We ran r²SCAN+rVV10 on a short-circuited TiN(111)/ZrO2(100)/TiN(111) heterostructure with N-terminated TiN and with ZrO2 in the tetragonal P42/nmc phase (8 cation planes, same lattice as the polar phase, pseudocubic indices, fourfold axis parallel to the film plane along the polar phase's long axis, rock-salt TiN electrodes strained onto the film, abrupt monodomain) (remark: not checked against measurements; an electrode reconstructed; an electrode reconstructed in the reference capacitor) and found that its energy relative to the same capacitor with a polar film is 106 meV per formula unit and its part of the energy relative to the polar capacitor that comes from the two interfaces and the field is 0.70 J/m².
When a short-circuited TiN(111)/Hf0.5Zr0.5O2(100)/TiN(111) heterostructure with N-terminated TiN and with Hf0.5Zr0.5O2 in the tetragonal P42/nmc phase (8 cation planes thick, ordered alloy, clamped to the polar phase's lattice, pseudocubic indices, fourfold axis in the plane along the polar phase's long axis, rock-salt TiN strained to fit the film, abrupt single-domain model) is calculated with RPBE on r²SCAN+rVV10 geometries (remark: not checked against measurements; the film didn't stay uniform, so its phase and any polarization are only the starting ones; an electrode reconstructed; an electrode reconstructed in the reference capacitor), the energy relative to the same capacitor with a polar film is -80 meV per formula unit.